DFT results

- CaB3O3(OH)5·4H2O (space group P21/c): r2SCAN+D3 a-axis length 8.263 angstrom, cell parameter along the b axis 11.927 angstrom, c-axis lattice parameter 10.512 angstrom, unit cell parameter beta 114.36 deg